DFT results

BaGe3Te4 [Pm], +0.75% biaxial strain in the (100) plane by r2SCAN meta-GGA → longest center-to-vertex distance in the Ba coordination polyhedron 3.709 angstrom, strain perpendicular to the (100) plane -1.075 %
BaTi2AlO6 [Cm], -1% uniaxial strain along [001] by r2SCAN meta-GGA → longest center-to-vertex distance in the Ba coordination polyhedron 2.620 angstrom, mean transverse strain ε$_{trans}$ 0.296 %
orthorhombic B$_2$BaGa$_2$O$_7$ [Cmcm], -3% (001) biaxial strain by HSE06 hybrid DFT → longest center-to-vertex distance in the Ba coordination polyhedron 2.693 angstrom, strain perpendicular to the (001) plane 2.305 %
monoclinic Ba$_6$SSe$_3$Te$_2$ [C2/m], -1.6% (100) biaxial strain by HSE06 hybrid DFT → longest center-to-vertex distance in the Ba coordination polyhedron 3.480 angstrom, strain perpendicular to the (100) plane 0.538 %
Ba2In2O5 [Ima2], +1% uniaxial strain along [010] by r2SCAN meta-GGA → longest center-to-vertex distance in the Ba coordination polyhedron 2.879 angstrom, mean transverse strain ε$_{trans}$ -0.324 %
orthorhombic barium cobalt oxide BaCoO$_2$ [Cmme], +0.75% (010) biaxial strain by DFT (PBEsol) → longest center-to-vertex distance in the Ba coordination polyhedron 3.264 angstrom, strain perpendicular to the (010) plane -0.485 %
high-temperature barium metasilicate, -1.2% (001) biaxial strain by r2SCAN meta-GGA → longest center-to-vertex distance in the Ba coordination polyhedron 3.023 angstrom, strain perpendicular to the (001) plane 1.101 %
orthorhombic ordered Ba$_{0.25}$Sr$_{0.75}$Se$_{0.25}$Te$_{0.75}$ [Amm2] by HSE06 hybrid DFT → longest center-to-vertex distance in the Ba coordination polyhedron 3.464 angstrom
orthorhombic Ba-Sr-Hg compound BaSr$_2$Hg$_4$ [Immm] by r2SCAN meta-GGA → longest center-to-vertex distance in the Ba coordination polyhedron 3.843 angstrom
monoclinic ordered NaBa$_{0.5}$Sr$_{0.5}$BO$_3$ [Cm], -2% (100) biaxial strain by HSE06 hybrid DFT → longest center-to-vertex distance in the Ba coordination polyhedron 3.363 angstrom, strain perpendicular to the (100) plane 1.334 %
orthorhombic barium iron platinum phosphide BaFePtP$_2$ [F222], -4.5% axial strain in the [110] direction by DFT (PBEsol) → longest center-to-vertex distance in the Ba coordination polyhedron 4.479 angstrom, mean transverse strain ε$_{trans}$ 0.700 %
monoclinic barium tin telluride Ba$_2$SnTe$_3$ [C2/c], -1.5% (001) biaxial strain by HSE06 hybrid DFT → longest center-to-vertex distance in the Ba coordination polyhedron 3.517 angstrom, strain perpendicular to the (001) plane 0.992 %